Calculated properties

According to DFT-LDA, (Gd,Ge):ZrO2, tetragonal P42/nmc, 6.25% Gd plus 3.12% Ge cation-site substitution with compensating vacancies on 1.56% of O sites (stress-free, one quasi-random Zr29Gd2GeO63 cell) (remark: not checked against measurements) has a shortest axis of the pseudocubic unit cell of 5.057 Å, a pseudocubic lattice parameter bpc, with apc ≤ bpc ≤ cpc of 5.057 Å and a largest of the three pseudocubic cell lengths of 5.096 Å.
According to r2SCAN+rVV10, antipolar orthorhombic (Pbca) ZrO2 doped with 3.12 cat.% Ba, charge-compensated by oxygen vacancies on 1.56% of the O sites (clamped to the polar phase's (001) plane at -2% biaxial strain, in its own lowest orientation, one quasi-random Zr31BaO63 cell) (remark: not checked against measurements) has a shortest axis of the pseudocubic unit cell of 4.961 Å, a pseudocubic lattice parameter bpc, with apc ≤ bpc ≤ cpc of 5.186 Å and a largest of the three pseudocubic cell lengths of 5.291 Å.
According to DFT-LDA, Al-doped monoclinic ZrO2 (P21/c) with Al on 6.25% of cation sites and charge-compensating vacancies on 1.56% of O sites (clamped to the polar phase's (111) plane at +2% biaxial strain, in its own lowest orientation, one quasi-random Zr30Al2O63 cell) (remark: not checked against measurements) has a shortest axis of the pseudocubic unit cell of 4.917 Å, a pseudocubic lattice parameter bpc, with apc ≤ bpc ≤ cpc of 5.062 Å and a largest of the three pseudocubic cell lengths of 5.259 Å.
According to DFT-LDA, antipolar orthorhombic (Pbca) HfO2 doped with 18.8 cat.% Yb, charge-compensated by oxygen vacancies on 4.69% of the O sites (stress-free, one quasi-random Hf26Yb6O61 cell) (remark: not checked against measurements; the antipolar phase is strongly distorted) has a shortest axis of the pseudocubic unit cell of 5.023 Å, a pseudocubic lattice parameter bpc, with apc ≤ bpc ≤ cpc of 5.061 Å and a largest of the three pseudocubic cell lengths of 5.143 Å.
At the DFT-LDA level, antipolar orthorhombic (Pbca) Hf0.5Zr0.5O2 doped with 6.25 cat.% Ga, charge-compensated by oxygen vacancies on 1.56% of the O sites (clamped to the polar phase's (111) plane at -2% biaxial strain, in its own lowest orientation, one quasi-random Hf15Zr15Ga2O63 cell) (remark: not checked against measurements) shows a shortest axis of the pseudocubic unit cell of 4.921 Å, a pseudocubic lattice parameter bpc, with apc ≤ bpc ≤ cpc of 4.985 Å and a largest of the three pseudocubic cell lengths of 5.139 Å.
According to r2SCAN+rVV10, monoclinic (P21/c) ZrO2 with In on 12.5% of the cation sites and Ta on 12.5% of the cation sites (stress-free, one quasi-random Zr24In4Ta4O64 cell) (remark: not checked against measurements) has a shortest axis of the pseudocubic unit cell of 5.110 Å, a pseudocubic lattice parameter bpc, with apc ≤ bpc ≤ cpc of 5.216 Å and a largest of the three pseudocubic cell lengths of 5.273 Å.
At the DFT (PBEsol) level, Er-doped tetragonal (P42/nmc) ZrO2 with Er on 12.5% of cation sites and compensating vacancies on 3.12% of O sites (stress-free, one quasi-random Zr28Er4O62 cell) (remark: not checked against measurements) shows a shortest axis of the pseudocubic unit cell of 5.107 Å, a pseudocubic lattice parameter bpc, with apc ≤ bpc ≤ cpc of 5.109 Å and a largest of the three pseudocubic cell lengths of 5.136 Å.
At the r2SCAN+rVV10 level, Ba-doped monoclinic Hf0.25Zr0.75O2 (P21/c) with Ba on 6.25% of cation sites and charge-compensating vacancies on 3.12% of O sites (stress-free, one quasi-random Zr23Hf7Ba2O62 cell) (remark: not checked against measurements) shows a shortest axis of the pseudocubic unit cell of 5.100 Å, a pseudocubic lattice parameter bpc, with apc ≤ bpc ≤ cpc of 5.282 Å and a largest of the three pseudocubic cell lengths of 5.288 Å.
At the r2SCAN+rVV10 level, antipolar o-HfO2 (Pbca) doped with 12.5 cat.% Y and with F on 6.25% of the anion sites (stress-free, one quasi-random Hf28Y4O60F4 cell) (remark: not checked against measurements) shows a shortest axis of the pseudocubic unit cell of 5.046 Å, a pseudocubic lattice parameter bpc, with apc ≤ bpc ≤ cpc of 5.105 Å and a largest of the three pseudocubic cell lengths of 5.248 Å.
According to DFT-LDA, antipolar orthorhombic (Pbca) Hf0.5Zr0.5O2 with Ni on 6.25% of the cation sites and compensating vacancies on 3.12% of the O sites (stress-free, one quasi-random Hf15Zr15Ni2O62 cell) (remark: not checked against measurements) has a shortest axis of the pseudocubic unit cell of 4.957 Å, a pseudocubic lattice parameter bpc, with apc ≤ bpc ≤ cpc of 5.030 Å and a largest of the three pseudocubic cell lengths of 5.171 Å.
According to DFT-LDA, Zn-doped monoclinic ZrO2 (P21/c) with Zn on 3.12% of cation sites and charge-compensating vacancies on 1.56% of O sites (clamped to the polar phase's (111) plane at +2% biaxial strain, in its own lowest orientation, one quasi-random Zr31ZnO63 cell) (remark: not checked against measurements) has a shortest axis of the pseudocubic unit cell of 4.930 Å, a pseudocubic lattice parameter bpc, with apc ≤ bpc ≤ cpc of 5.069 Å and a largest of the three pseudocubic cell lengths of 5.295 Å.
At the r2SCAN+rVV10 level, tin-doped HfO2, antipolar orthorhombic phase (Pbca), dopant concentration 12.5% of cation sites (stress-free, one quasi-random Hf28Sn4O64 cell) (remark: not checked against measurements) shows a shortest axis of the pseudocubic unit cell of 4.991 Å, a pseudocubic lattice parameter bpc, with apc ≤ bpc ≤ cpc of 5.048 Å and a largest of the three pseudocubic cell lengths of 5.214 Å.
According to r2SCAN meta-GGA, (Gd,Ti):ZrO2, tetragonal P42/nmc, 12.5% Gd plus 6.25% Ti cation-site substitution with compensating vacancies on 3.12% of O sites (stress-free, one quasi-random Zr26Gd4Ti2O62 cell) (remark: not checked against measurements) has a shortest axis of the pseudocubic unit cell of 5.120 Å, a pseudocubic lattice parameter bpc, with apc ≤ bpc ≤ cpc of 5.148 Å and a largest of the three pseudocubic cell lengths of 5.186 Å.
According to DFT (PBEsol), (La, Ta) co-doped monoclinic HfO2 (P21/c) with 12.5% La and 12.5% Ta on the cation sites (stress-free, one quasi-random Hf24La4Ta4O64 cell) (remark: not checked against measurements) has a shortest axis of the pseudocubic unit cell of 5.154 Å, a pseudocubic lattice parameter bpc, with apc ≤ bpc ≤ cpc of 5.247 Å and a largest of the three pseudocubic cell lengths of 5.304 Å.
According to r2SCAN meta-GGA, Mg-doped tetragonal (P42/nmc) ZrO2 with Mg on 3.12% of cation sites and compensating vacancies on 1.56% of O sites (clamped to the polar phase's (111) plane at +1% biaxial strain, in its own lowest orientation, one quasi-random Zr31MgO63 cell) (remark: not checked against measurements) has a shortest axis of the pseudocubic unit cell of 5.108 Å, a pseudocubic lattice parameter bpc, with apc ≤ bpc ≤ cpc of 5.110 Å and a largest of the three pseudocubic cell lengths of 5.232 Å.
According to r2SCAN meta-GGA, monoclinic (P21/c) Hf0.5Zr0.5O2 with Lu on 12.5% of the cation sites and Ta on 12.5% of the cation sites (stress-free, one quasi-random Hf12Zr12Lu4Ta4O64 cell) (remark: not checked against measurements) has a shortest axis of the pseudocubic unit cell of 5.133 Å, a pseudocubic lattice parameter bpc, with apc ≤ bpc ≤ cpc of 5.207 Å and a largest of the three pseudocubic cell lengths of 5.310 Å.
According to DFT (PBEsol), Ca-doped tetragonal (P42/nmc) Hf0.5Zr0.5O2 with Ca on 6.25% of cation sites and compensating vacancies on 3.12% of O sites (clamped to the polar phase's (111) plane at +2% biaxial strain, in its own lowest orientation, one quasi-random Hf15Zr15Ca2O62 cell) (remark: not checked against measurements; the tetragonal cell is distorted, and is tetragonal only on average) has a shortest axis of the pseudocubic unit cell of 5.111 Å, a pseudocubic lattice parameter bpc, with apc ≤ bpc ≤ cpc of 5.112 Å and a largest of the three pseudocubic cell lengths of 5.205 Å.
According to r2SCAN meta-GGA, Ga-doped monoclinic HfO2 (P21/c) with Ga on 18.8% of cation sites and charge-compensating vacancies on 4.69% of O sites (stress-free, one quasi-random Hf26Ga6O61 cell) (remark: not checked against measurements) has a shortest axis of the pseudocubic unit cell of 5.103 Å, a pseudocubic lattice parameter bpc, with apc ≤ bpc ≤ cpc of 5.107 Å and a largest of the three pseudocubic cell lengths of 5.288 Å.
At the r2SCAN meta-GGA level, Zr-doped m-HfO2 (P21/c), 25 cat% Zr (stress-free, one quasi-random Hf24Zr8O64 cell) shows a shortest axis of the pseudocubic unit cell of 5.123 Å, a pseudocubic lattice parameter bpc, with apc ≤ bpc ≤ cpc of 5.192 Å and a largest of the three pseudocubic cell lengths of 5.303 Å.
At the DFT-LDA level, Si-alloyed polar Pca2₁ ZrO2 with Si on 6.25% of cation sites (clamped to the polar phase's (001) plane at 0% biaxial strain, in its own lowest orientation, one quasi-random Zr30Si2O64 cell) (remark: not checked against measurements) shows a shortest axis of the pseudocubic unit cell of 5.004 Å, a pseudocubic lattice parameter bpc, with apc ≤ bpc ≤ cpc of 5.005 Å and a largest of the three pseudocubic cell lengths of 5.237 Å.
At the DFT (PBEsol) level, titanium-doped ZrO2, antipolar orthorhombic phase (Pbca), dopant concentration 9.38% of cation sites (stress-free, one quasi-random Zr29Ti3O64 cell) (remark: not checked against measurements) shows a shortest axis of the pseudocubic unit cell of 4.990 Å, a pseudocubic lattice parameter bpc, with apc ≤ bpc ≤ cpc of 5.048 Å and a largest of the three pseudocubic cell lengths of 5.222 Å.
At the DFT-LDA level, the polar Pca2₁ phase of HfO2 with 3.12 cat.% Mg and compensating vacancies on 1.56% of O sites (clamped to the polar phase's (001) plane at -1% biaxial strain, in its own lowest orientation, one quasi-random Hf31MgO63 cell) (remark: not checked against measurements) shows a shortest axis of the pseudocubic unit cell of 4.925 Å, a pseudocubic lattice parameter bpc, with apc ≤ bpc ≤ cpc of 5.043 Å and a largest of the three pseudocubic cell lengths of 5.122 Å.
According to DFT (PBEsol), Ti-doped m-HfO2 (P21/c), 6.25 cat% Ti (clamped to the polar phase's (001) plane at -3% biaxial strain, in its own lowest orientation, one quasi-random Hf30Ti2O64 cell) (remark: not checked against measurements) has a shortest axis of the pseudocubic unit cell of 4.849 Å, a pseudocubic lattice parameter bpc, with apc ≤ bpc ≤ cpc of 5.062 Å and a largest of the three pseudocubic cell lengths of 5.377 Å.
At the r2SCAN meta-GGA level, (Sc, Ta) co-doped monoclinic ZrO2 (P21/c) with 3.12% Sc and 3.12% Ta on the cation sites (stress-free, one quasi-random Zr30ScTaO64 cell) (remark: not checked against measurements) shows a shortest axis of the pseudocubic unit cell of 5.146 Å, a pseudocubic lattice parameter bpc, with apc ≤ bpc ≤ cpc of 5.217 Å and a largest of the three pseudocubic cell lengths of 5.324 Å.